Simulation summary

1. ZrTi5Pt4Ni2 in Pm: r2SCAN (remark: doubtful: the cell and its end members may not have kept one structure) energy of mixing from Ti3Pt2Ni and Zr3Pt2Ni in the P21/m structure 9.26 meV/atom